delafossite CoCuO2; SCAN (remark: doubtful: it includes the strain energy of another functional's geometry); ΔH_f: -1.26 eV/atom